Simulation summary

ωB97M-V//ωB97X-D3(BJ) gives gaseous In(NEtMe)2⁻ (anion of: bis(ethylmethylamido)indium) a ground-state spin multiplicity of 1.

HSE06 gives the O-site Cl dopant in low-density a-InGaZnO4 (4.75 g/cc) (on the site of the oxygen atom that had bonds of 1.83, 2.00 and 2.06 Å to Ga, Zn and In, E_F at the bottom of the conduction band, with respect to ½Cl2 and ½O2) (remark: a learned potential made the glass; not checked against measurements; one site in one model) a formation energy (charge +1) of 1.79 eV.

HSE06 gives P on Si's site next to a vacancy of C in 4H-SiC (P63mc) (4H polytype, charge +2, spin 1/2, on the quasi-cubic site of C and the quasi-cubic site of Si, about C3v symmetry, nucleus: C with 1 P at 1.81 Å and 3 Si at 1.91 to 1.93 Å, 1.81 Å from the atom with the most spin, mean of 3 alike) a principal ¹³C hyperfine value (smallest in size) of 15.5 MHz, a principal ¹³C hyperfine value (middle in size) of 15.8 MHz, a principal ¹³C hyperfine value (largest in size) of 31.3 MHz and a core-polarization part of the isotropic ¹³C hyperfine coupling of -4.82 MHz.

r2SCAN+rVV10//rev-vdW-DF2 gives the reaction CHNH* → HCN* + H* on Si-terminated ZrSi2(021) (axes c < a < b) (remark: not checked against measurements) a reaction energy (each species adsorbed separately) of -0.15 eV.

ωB97M-V/C-PCM//B3LYP-D4 gives the aqueous oxidation of the Ge-Si bond of GeH(SiH3)(OH)-SiH3 (a cluster model of SiGe) by peracetic acid (3 further explicit waters, etchant at 1 mol/L, an alternative to the lowest path found, one-step oxidation) (remark: this method missed its lab check; ωB97M-V's barriers for Ge and SiGe are far above those from measured etch rates) a Gibbs energy barrier at 25 °C (largest rise from the reactants or any minimum reached first) of 82.9 kJ/mol.

PBE0-D3(BJ) gives gaseous NbCl4Br a shortest Nb-Cl distance (centre to ligand) of 2.263 Å, a longest Nb-Cl distance (centre to ligand) of 2.312 Å, a Nb-Br distance (centre to ligand) of 2.413 Å, an intrinsic atomic orbital charge on the central Nb of 1.24 e and a Bader charge on the central Nb of 2.38 e.

ωB97X-D3(BJ) predicts that the gas-phase ligand exchange AlH(CH3)2 + SiH2I2 → Al(CH3)2I + SiH3I has a Al-H distance (reacting bond in the first reactant) of 1.59 Å, a Al-H Mayer bond order (reacting bond in the first reactant) of 0.94, a Hirshfeld charge on the Al in the first reactant of 0.55 e, a Si-I distance (reacting bond in the second reactant) of 2.41 Å, a Si-I Mayer bond order (reacting bond in the second reactant) of 1.18 and a Hirshfeld charge on the Si in the second reactant of 0.24 e.

LAK on r2SCAN geometries gives an O atom (bonded to 3 Ga; 3.50 Å from the defect) at interstitial H (charge +1; as a hydroxyl; nearest metals Ga at 2.4 Å, Zn at 2.5 Å, Ga at 2.7 Å, Ga at 2.8 Å and Zn at 2.8 Å) in amorphous Ga-Zn-O with Ga:Zn = 2:1 (remark: such values missed their lab check; a learned potential made the glass) a quadrupole coupling C_Q of ¹⁷O of 5.07 MHz.

binary-encounter-Bethe (BEB) theory on Hartree-Fock orbitals with an ωB97M-V threshold predicts that gaseous Hf(NMe2)3 (name: tris(dimethylamido)hafnium) (remark: not checked against measurements; Hartree-Fock's electronic state may differ from DFT's) has a total electron-impact ionization cross section at 8 eV of 0.979 Å², a total electron-impact ionization cross section at 10 eV of 1.86 Å², a total electron-impact ionization cross section at 12 eV of 3.15 Å², a total electron-impact ionization cross section at 15 eV of 5.56 Å², a total electron-impact ionization cross section at 20 eV of 11.2 Å² and a total electron-impact ionization cross section at 30 eV of 19.6 Å².

LC-ωPBE-D3(BJ)/SMD//B3LYP-D4 with no outer waters predicts that the ligand-exchange equilibrium [NbO(O2)(OH)(H2O)3] + H2O2 ⇌ [Nb(O2)2(OH)(H2O)3] + H2O in water (ligand, in any protonation state: peroxide) (remark: not checked against measurements, and ωB97M-V/SMD's mean absolute error on binding constants is 8.1 log units) has a log10 of the equilibrium constant at 25 °C of 2.4.

harmonic transition-state theory on RPBE//rev-vdW-DF2 gives the reaction Ti(CH3CH(CH2)CH3)(N(CH3)2)2Cl* → Ti(CH3C(CH2)CH3)(N(CH3)2)2Cl* + H* on Al-terminated Al3Ti(110) (remark: further bonds break past the saddle) a log10 of the forward rate constant in s⁻¹ (200 °C) of 3.1, a log10 of the forward rate constant in s⁻¹ (300 °C) of 5.0, a log10 of the forward rate constant in s⁻¹ (400 °C) of 6.3 and a log10 of the backward rate constant in s⁻¹ (300 °C, per site at unit coverages) of 9.6.

B3LYP-D4/C-PCM with 12 explicit outer waters predicts that aqueous [Pb(NH2OH)(OH)(H2O)2]⁺ (seesaw, singlet, ligand bound by 1 amine N, protonated at O on N; ligand, in any protonation state: hydroxylamine) has a mean bond length from Pb to the ligand's amine N of 2.565 Å, a mean bond length from Pb to hydroxide of 2.294 Å, a mean bond length from Pb to water of 2.603 Å, a number of hydrogen bonds donated to the outer waters of 6 and a number of hydrogen bonds accepted from the outer waters of 4.

r²SCAN gives S_Rh at the Σ3 (111)[1-10] STGB in CsCl-type RhAl (segregation site: most compressed Rh, boundary area per solute atom = 0.61 nm²) (remark: not checked against measurements; the solute relaxes over 1 Å off that site) a segregation energy from a substitutional site in bulk RhAl (negative if bound) of -1.87 eV.

r2SCAN+rVV10 predicts that the surface obtained from bare monoclinic HfO2(-111) by removing 0.8 O per nm² and filling the vacated sites with S (1.31 nm² surface cell) (remark: from a provisional projection) has a mean ICOHP of the intact back bonds to O before the modification (surface Hf bonded to 1 S of the added atoms) of -4.87 eV and a mean ICOHP of the intact back bonds to O after the modification (surface Hf bonded to 1 S of the added atoms) of -4.94 eV.

HSE06 on r2SCAN geometries gives an O atom (bonded to 1 Ga and 3 Zn at 1.85 to 2.05 Å) in amorphous Ga-Zn-O with Ga:Zn = 1:5 (quenched, defect-free, sample ID 2) (remark: such values missed their lab check; a learned potential made the glass) a quadrupole coupling C_Q of ¹⁷O of -2.47 MHz.

RPBE//r2SCAN+rVV10 gives the removal of one surface atom as SiF3(g) on (2×1) Si(100) with H on every dimer atom, one each, plus 5.1 adsorbed HF per nm² (1.18 nm² surface cell) (remark: not checked against measurements; a rebuilt layer, which a real surface needn't reach; an upper bound) a removal energy (at the easiest site found, with any ligands taken from the surface) of 2.29 eV.

ωB97M-V//ωB97X-D3(BJ) predicts that gaseous NiCl2(thf) (name: dichloro(tetrahydrofuran)nickel) has a ground-state spin multiplicity of 3.

r2SCAN+rVV10 gives HF adsorbate on the clean (110) surface of copper (undissociated, 0.93 molecules/nm²) a net Bader charge on the adsorbate of -0.08 e and a work function change on adsorption of 0.15 eV.

rev-vdW-DF2 predicts that NHNH* on F-precovered Ru(0001), 9.8 F nm⁻² (surface cell area 1.02 nm²) has a net Bader charge on the adsorbate of -0.20 e, a work function change on adsorption of -0.68 eV and a highest harmonic wavenumber of the adsorbate of 3221 cm-1.

transition-state theory on rev-vdW-DF2//r2SCAN+rVV10 gives the reaction O-Ru(EtCp)* + H2O → O-Ru(OH)* + EtCpH (co-reactant's ligand exchange; following O-H* + Ru(EtCp)(dmpd) → O-Ru(EtCp)* + Hdmpd; the grafted Ru is bonded to one O and one OH of the surface; dmpd = 2,4-dimethylpentadienyl) on α-cristobalite SiO2(101) terminated by 4.9 non-geminal single silanol groups per nm² (1.63 nm² surface cell) (remark: r2SCAN+rVV10 missed its lab check on barriers; a lower path may exist; a spin crossing wasn't calculated; the products lie above the transition state) a log10 of the rate constant of crossing the barrier in s⁻¹ (from the adsorbed state, 300 °C) of 5.5 and a log10 of the rate constant of crossing the barrier in s⁻¹ (from the adsorbed state, 400 °C) of 6.5.

ωB97X-D3(BJ) predicts that gaseous BCl3(py)⁻ (doublet, anion of: trichloro(pyridine)boron) has a Hirshfeld charge on the B atom of 0.10 e, a least positive Hirshfeld charge on one Cl atom of -0.24 e, a most positive Hirshfeld charge on one Cl atom of -0.21 e, a Hirshfeld charge on the pyridine ligand of -0.40 e, a Hirshfeld spin population on the B atom of 0.02 and a lowest Hirshfeld spin population on one Cl atom of 0.00.

r2SCAN ΔSCF gives a Ga atom (neighbours O at 1.86, 1.88 and 1.90 Å; H at 1.58 Å; nearest metal Zn at 3.08 Å; 1.58 Å from the defect) at interstitial H (charge -1; as H on metal; nearest metals Ga at 1.6 Å, In at 2.5 Å, Zn at 3.3 Å, Zn at 3.3 Å and In at 3.3 Å) in amorphous 2:2:1 indium-gallium-zinc oxide (remark: not checked against measurements; a learned potential made the glass; usually not the lowest form at this charge; without the cell's charged background, about 0.2 eV higher per unit of positive charge) a core-level Ga 2p binding-energy shift (relative to its element's mean in the defect-free film) of -0.37 eV.

scalar-relativistic r2SCAN gives an isolated pair of neutral Ni and Os atoms (lowest electronic state found, spin-unrestricted) a net number of unpaired spins (0.9 Å apart) of 2, a net number of unpaired spins (1 Å apart) of 2, a net number of unpaired spins (1.1 Å apart) of 2, a net number of unpaired spins (1.2 Å apart) of 2, a net number of unpaired spins (1.3 Å apart) of 2 and a net number of unpaired spins (1.4 Å apart) of 2.

ωB97M-V/SMD//B3LYP-D4 predicts that the intermediate in the aqueous cleavage of the Si-Si bond of Si(SiH3)2(OH)-SiH3 (a cluster model of silicon) by HF2⁻ with NH4⁺ (3 further explicit waters, etchant at 1 mol/L, its parts already together, associative path; at this point: adduct) has a Si-Si Wiberg bond order (bond to the leaving group) of 0.97, an intrinsic atomic orbital charge on the central Si of 0.51 e, an intrinsic atomic orbital charge on the leaving Si of 0.39 e and a Si-F Wiberg bond order (new bond) of 0.25.